Calculated properties

We ran DFT-r2SCAN on an O atom (bonded to 2 Ga and 1 Zn; 3.65 Å from the defect) at an O vacancy holding two H (charge +2; as one H on metal and a hydroxyl; the missing O was bonded to 2 Ga and 1 Zn; nearest metals Ga at 1.7 Å, Ga at 1.9 Å, In at 4.0 Å, Ga at 4.0 Å and Zn at 4.2 Å) in amorphous InGaZnO4 of low density (5.24 g/cm³) (remark: such values missed their lab check; a learned potential made the glass; the sign means little, as η is near 1) and found that its oxygen-17 quadrupolar coupling C_Q is -4.31 MHz and its electric-field-gradient (EFG) asymmetry η is 0.97. We ran DFT-r2SCAN on an O atom (bonded to 2 In and 1 Ga; 3.62 Å from the defect) at interstitial H (charge -1; as a hydroxyl; nearest metals In at 2.6 Å, In at 2.8 Å, Ga at 2.9 Å, Ga at 3.0 Å and Ga at 3.4 Å) in non-crystalline In-Ga oxide of metal composition In:Ga = 1:2 (remark: such values missed their lab check; a learned potential made the glass; metals trap two of the electrons, and in HSE06 such forms are almost never as stable as charge +1) and found that its oxygen-17 quadrupolar coupling C_Q is 4.98 MHz and its electric-field-gradient (EFG) asymmetry η is 0.16.